crystal & case & theory & remark & initial-state O 1s binding-energy shift (relative to its element's mean in the defect-free film) [eV] & initial-state O 1s binding-energy shift (relative to the same atom without the defect) [eV] \\
\hline
underdense amorphous InGaZnO4 of density 5.53 g/cm³ & O atom (bonded to 3 In and 1 Zn; 3.61 Å from the defect) at interstitial H (charge -1; as a hydroxyl; nearest metals Zn at 2.4 Å, Ga at 2.5 Å, In at 2.5 Å, In at 2.8 Å and Ga at 3.2 Å) & r²SCAN & not checked against measurements; a learned potential made the glass; metals trap two of the electrons, and in HSE06 such forms are almost never as stable as charge +1; includes a lasting rearrangement of the glass; without the cell's charged background, about 0.2 eV higher per unit of positive charge; with the core hole its sign may differ & -0.07 & -0.04 \\